When a Si vacancy near the interface of SiO2 on 4H-SiC(11-20) (6.8 Å inside the 4H-SiC as measured from interface 2, site with 4 bonds to C) is calculated with TASK (remark: one site in one model; shallow levels aren't counted; the defect moves or rebonds away from this site), the equilibrium charge state for E_F = E_VBM of 4H-SiC is 2 e and the q(E_F = E_C), 4H-SiC is -4 e.